DFT (LDA) predicts that Y₂SiS (P4/mmm) (lattice parameters set to Y₂SiSe values) has a lowest optical phonon at the zone centre (negative if imaginary) of 109.5 cm⁻¹.
DFT-HSE06 predicts that MgBeZn₂Te₄ (R3m) (-2.4% biaxial (101̄0) strain at constant perpendicular cell length) has a lowest optical phonon at the zone centre (negative if imaginary) of 31.19 cm⁻¹.
DFT-r2SCAN gives YZr2Ni2 (I4/mmm) a lowest optical phonon at the zone centre (negative if imaginary) of 106.0 cm⁻¹.
PET-OMAD-S (machine-learned potential) gives CdRhPdZn (F-43m) a lowest optical phonon at the zone centre (negative if imaginary) of 151.3 cm⁻¹.
DFT-r2SCAN gives Ti₂Co₃NiAl₆ (I4mm) (under 6 GPa pressure) a lowest optical phonon at the zone centre (negative if imaginary) of 164.3 cm⁻¹.
DFT-r2SCAN gives Na2TeSOF4 (Cm) a lowest optical phonon at the zone centre (negative if imaginary) of 40.01 cm⁻¹, a mean electronic relative permittivity of 2.484 and a long-wavelength refractive index (mean over directions) of 1.576.
DFT-HSE06 predicts that BaHfV₂O₈ (P3̄m1) has a lowest optical phonon at the zone centre (negative if imaginary) of 15.73 cm⁻¹.
DFT-PBEsol gives Co2VSi2 (I4/mmm) a lowest optical phonon at the zone centre (negative if imaginary) of 133.1 cm⁻¹.
DFT-r2SCAN gives SrHfN₂ (P4/nmm) (lattice parameters set to BaHfN₂ values) a lowest optical phonon at the zone centre (negative if imaginary) of 51.20 cm⁻¹, a mean electronic relative permittivity of 5.930 and a long-wavelength refractive index (mean over directions) of 2.435.
PET-OMat-S (machine-learned potential) predicts that Zr₃Ti₃Sn₂P (P6̄2m) has a lowest optical phonon at the zone centre (negative if imaginary) of 113.5 cm⁻¹.
DFT-HSE06 predicts that Nb₂Si₃C₅ (P3m1) has a lowest optical phonon at the zone centre (negative if imaginary) of 43.39 cm⁻¹.
MACE-MPA-0 (machine-learned potential) gives NiZrO3 (R-3) (+1.5% biaxial strain in the (10-10) plane) a lowest optical phonon at the zone centre (negative if imaginary) of 145.6 cm⁻¹.
DFT-r2SCAN predicts that Li₂InGaTe₄ (I4̄) has a lowest optical phonon at the zone centre (negative if imaginary) of 48.11 cm⁻¹.
DFT-PBEsol gives ScCdAlO₄ (R3m) a lowest optical phonon at the zone centre (negative if imaginary) of 79.08 cm⁻¹, a mean electronic relative permittivity of 4.461, a long-wavelength refractive index (mean over directions) of 2.112 and a birefringence (extraordinary less ordinary index) of 0.012.
DFT-HSE06 predicts that Ti₅Pb (Cmmm) has a lowest optical phonon at the zone centre (negative if imaginary) of 116.1 cm⁻¹.
DFT-HSE06 gives MoSi2C3 (P63mc) a lowest optical phonon at the zone centre (negative if imaginary) of 79.73 cm⁻¹.
DFT-r2SCAN predicts that Li₂TaNbO₆ (Amm2) (-0.5% (001) biaxial strain) has a lowest optical phonon at the zone centre (negative if imaginary) of 56.47 cm⁻¹.
PET-OMAD-S (machine-learned potential) gives Sr₂AgCd (Amm2) a lowest optical phonon at the zone centre (negative if imaginary) of 72.54 cm⁻¹.
PET-OMAD-S (machine-learned potential) gives TiIrRhPt (Pmmm) (-1.5% uniaxial strain along [100]) a lowest optical phonon at the zone centre (negative if imaginary) of 124.6 cm⁻¹.
DFT-PBEsol gives CaInF₆ (Fm3̄m) a lowest optical phonon at the zone centre (negative if imaginary) of 34.89 cm⁻¹.
PET-MAD-S 1.6 (machine-learned potential) gives Li₂ThPbSe₄ (P2/m) a lowest optical phonon at the zone centre (negative if imaginary) of 36.20 cm⁻¹.
DFT (LDA) predicts that In2GaAsBi2 (I-4m2) (on the lattice of In2GaAsSb2) has a lowest optical phonon at the zone centre (negative if imaginary) of 21.08 cm⁻¹.
DFT-PBEsol gives LaRhP (I4₁md) (-2.4% strain along the [110] axis, no transverse cell relaxation) a lowest optical phonon at the zone centre (negative if imaginary) of 88.74 cm⁻¹.
DFT-r2SCAN gives Sn₂Ge₃C (P3m1) (-1.2% (101̄0) biaxial strain) a lowest optical phonon at the zone centre (negative if imaginary) of 44.83 cm⁻¹.